First-principles data

## a-InGaZnO₄ obtained at a quenching rate of 3 K ps⁻¹, O atom (bonded to 1 In, 1 Ga and 1 Zn; 2.73 Å from the defect) at an O vacancy (charge 0; the missing O was bonded to 1 In, 1 Ga and 2 Zn; nearest metals Ga at 1.5 Å, Zn at 1.5 Å, In at 2.2 Å, Zn at 2.5 Å and Zn at 3.6 Å)
r²SCAN results
remark: such values missed their lab check; a learned potential made the glass
¹⁷O quadrupole coupling constant (C_Q): 5.87 MHz
EFG tensor asymmetry: 0.44